Simulation summary

Within r²SCAN+rVV10//rev-vdW-DF2, CF2O_ads on tungsten (110) (remark: the same calculation in rev-vdW-DF2 missed its lab check on binding energies; some starts fell apart, so it may be short-lived) is found to have an adsorption free energy in the harmonic approximation at 200 °C and 10 Pa of -0.40 eV, an adsorption free energy in the harmonic approximation at 300 °C and 10 Pa of -0.15 eV and an adsorption free energy in the harmonic approximation at 400 °C and 10 Pa of 0.10 eV. Ru(CH2CHCHCH2)(PhEt) adsorbed on Ru(0001) (PhEt: ethylbenzene) was studied in r²SCAN+rVV10//rev-vdW-DF2 (remark: the same calculation in rev-vdW-DF2 missed its lab check on binding energies), where its adsorption free energy in the harmonic approximation at 200 °C and 10 Pa equals -2.57 eV, its adsorption free energy in the harmonic approximation at 300 °C and 10 Pa equals -2.28 eV and its adsorption free energy in the harmonic approximation at 400 °C and 10 Pa equals -1.98 eV.